According to AM05, a neutral C antisite on the N site in Hf₂CN (R3̄m) (28-atom simulation cell, with respect to the elemental phases) (remark: doubtful: it includes the strain energy of another functional's geometry) has a ΔE_f of 1.65 eV.

At the PW91 level, a neutral Pt antisite on the Ti site in TiPtSi (Pnma) (24-atom simulation cell, with respect to the elemental phases) (remark: doubtful: it includes the strain energy of another functional's geometry) shows a ΔE_f of 1.83 eV.